DFT results

DFT (r2SCAN) predicts that Ag5LaBa2S6 [C2/m] has an isochoric specific heat at 298 K of 0.291 J/(g K).